{"formula": "m-ZrO₂ (1̄11) slab in vacuum (P21/c, 6 cation layers)", "case": "with 2 H2O taken up on each face, doped with 1 Al for Zr and 1 interstitial H per 44 Å² cell, dopants in the second cation layer", "xc": "r2SCAN+rVV10", "remark": "not checked against measurements", "solution energy E_sol of Al from corundum and H₂O, with release of monoclinic ZrO₂ [eV per Al]": 0.957}
{"formula": "amorphous HfO2 on amorphous InGa3Zn2O8", "case": "O vacancy (charge 0; 1.1 Å into the amorphous HfO2 from the interface; nearest its centre are Hf at 1.9 Å, Hf at 2.1 Å and Hf at 2.2 Å) in a stack", "xc": "PBEsol on HSE06 geometries", "remark": "atoms' shifts narrowly missed their lab check; one small model of the interface", "defect-induced initial-state ΔEB(O 1s) for one atom at a distance of 3.0 Å from the defect center [eV]": 0.16, "defect-induced initial-state ΔEB(O 1s) for one atom at a distance of 3.1 Å from the defect center [eV]": 0.18, "defect-induced ΔEB(O 1s) (initial state, averaged over 2 atoms 3.5 Å from the defect center, lower of 2 distinct values there) [eV]": 0.11, "change in O 1s binding energy on introducing the defect (initial-state model, 2-atom average for the higher-valued of 2 kinds of site 3.5 Å from the defect centre) [eV]": 0.15, "defect-induced initial-state ΔEB(O 1s) for one atom at a distance of 3.6 Å from the defect center [eV]": 0.07, "defect-induced initial-state ΔEB(Zn 2p) for one atom at a distance of 3.7 Å from the defect center [eV]": 0.10}
{"formula": "RuSi (ruthenium monosilicide)", "sg": "Pm3̄m, cubic", "case": "under a constant hydrostatic pressure of 8 GPa, in tension along [100], other stresses relaxed, stress and strain counted from the hydrostatic state", "xc": "PBEsol", "remark": "not checked against measurements; in r2SCAN an instability sets in before the peak", "theoretical tensile strength, taken at the first true-stress peak [GPa]": 29.9, "engineering strain at the peak of the tensile stress–strain curve [%]": 10}
{"formula": "TiN (titanium nitride)", "sg": "Fm3̄m, cubic", "case": "(7 11 9) face, unreconstructed, vicinal to N-ended (111), second lowest-energy edge termination in PBEsol at midway chemical potentials, whose least coordinated atom is N with 2 neighbours, stoichiometric", "xc": "LDA on rescaled PBEsol geometries", "remark": "not checked against measurements; may include a rearrangement that the flat terrace's cell can't make", "surface formation energy (chemical potentials midway between the pure elements' limits) [J m-2]": 4.38}
{"formula": "the reaction MoF5* → MoF4* + F* on Mo(110) precovered with 7.1 CH3 per nm²", "case": "1.12 nm² cell", "xc": "harmonic transition-state theory on RPBE//rev-vdW-DF2", "remark": "the layer rearranges into a higher form than its reference, and a lower one may exist; the barrier may be too high, as the path starts above the reactants' lowest state; may be too fast, as any rise to the separated fragments isn't counted", "log10(kf/s⁻¹) at 200 °C": 6.3, "log10(kf/s⁻¹) at 300 °C": 7.5, "log10(kf/s⁻¹) at 400 °C": 8.3}
{"formula": "non-crystalline In–Ga–Zn oxide with [In]:[Ga]:[Zn] = 4:2:3", "case": "O atom (bonded to 1 In, 1 Ga and 1 Zn; to 1 In, 1 Ga and 2 Zn without the defect; 3.20 Å from the defect) at an O vacancy with one H 3.7 Å away (charge -1; as H on metal; the missing O was bonded to 1 In, 1 Ga and 2 Zn; the metals nearest to the vacant site are Zn at 1.6 Å, In at 2.0 Å, In at 2.2 Å, Zn at 2.3 Å and Ga at 3.0 Å)", "xc": "HSE06 on r2SCAN geometries", "remark": "such values missed their lab check; a learned potential made the glass; it may ionize in a larger cell; metals trap two of the electrons, and in HSE06 such forms are almost never as stable as charge +1", "¹⁷O quadrupole coupling constant (C_Q) [MHz]": 3.46}
{"formula": "amorphous In-Ga-Zn oxide (In:Ga:Zn = 1:2:1)", "case": "O atom (bonded to 1 In, 1 Ga and 1 Zn; 2.75 Å from the defect) at an O vacancy holding one H (charge +1; as H on metal; the missing O was bonded to 1 In and 2 Ga; nearest metals Ga at 1.8 Å, In at 2.3 Å, Zn at 2.8 Å, Zn at 2.8 Å and Zn at 3.1 Å)", "xc": "LAK on r2SCAN geometries", "remark": "such values missed their lab check; a learned potential made the glass", "¹⁷O quadrupole coupling constant (C_Q) [MHz]": 4.90}
{"formula": "bilayer of GaSe-type GaInS2 (S-In-Ga-S from the bottom) on GaSe in AbbA AccA stacking", "case": "sites lettered from the bottom, anions in capitals, strained to a common lattice", "xc": "HSE06-D3(BJ) on r2SCAN+rVV10 geometries", "remark": "not checked against measurements; sensitive to the layer spacing, which this method didn't relax", "energy relative to AbbA BaaB stacking [meV per unit cell]": 101.96}
{"formula": "H interstitial near the Ge(001) interface with SiO₂", "case": "0.4 Å into the amorphous SiO2 from interface 2, bonded to 1 O at charge +1, bonded to 1 O at charge -1, Fermi level at the VBM of Ge, against H2 molecules", "xc": "HSE06", "remark": "one site in one model; the H stays a proton, with its electrons on the stack's own atoms; not checked against measurements", "defect formation energy in charge state 0 [eV]": 0.91}
{"formula": "wurtzite aluminum nitride", "case": "gold at the aluminum position, charge +2, spin 1, about C3v symmetry, nucleus: N with 3 Al at 1.89 to 1.92 Å and 1 Au at 2.09 Å, with the most spin, mean of 3 alike", "xc": "DD-PBE0 on HSE06 geometries", "isotropic hyperfine parameter A_iso of ¹⁴N [MHz]": 4.60, "dipolar hyperfine coupling T of ¹⁴N (A∥ = A_iso + 2T) [MHz]": 8.84, "¹⁴N nuclear quadrupole coupling constant [MHz]": 5.24, "local spin population from Voronoi analysis [electrons]": 0.422}
{"formula": "α-cristobalite SiO₂(101) with 4.9 OCH₃ per nm²", "case": "one impact of a neutral 25 eV Ar atom, incident along the normal, on a line that passes 2.00 Å from H 1.9 Å above the top and 1.51 Å from H 0.6 Å above the top, slab at 0 K, depths below the host's highest atom, negative above it", "xc": "r2SCAN molecular dynamics", "remark": "one trajectory, not a mean", "instantaneous penetration depth of the projectile at 37.5 fs [Å]": -0.23, "instantaneous penetration depth of the projectile at 44 fs [Å]": 0.41, "instantaneous penetration depth of the projectile at 66.1 fs [Å]": 2.33, "instantaneous penetration depth of the projectile at 93 fs [Å]": 4.27, "instantaneous penetration depth of the projectile at 103.2 fs [Å]": 4.70, "instantaneous penetration depth of the projectile at 171.6 fs [Å]": 3.76}
{"formula": "O-site C with added H close to the a-Al₂O₃/a-In₃GaZn₂O₈ interface", "case": "0.3 Å into the amorphous Al2O3 from interface 1", "xc": "r2SCAN", "remark": "one site in one model; includes a wider rearrangement of the stack; an unsure charge correction; the passivant doesn't stay bonded at the defect; not checked against measurements", "H binding energy relative to interstitial H 5.3 Å into a-In₃GaZn₂O₈, positive if bound, EF at the VBM of a-In₃GaZn₂O₈ [eV]": -0.58, "binding energy of H relative to interstitial H at 5.3 Å into the amorphous In₃GaZn₂O₈, positive for bound, EF at the a-In₃GaZn₂O₈ midgap [eV]": -0.58, "binding energy versus interstitial H 5.3 Å into amorphous In₃GaZn₂O₈, positive if bound, n-type limit with EF at the a-In₃GaZn₂O₈ CBM [eV]": -0.58}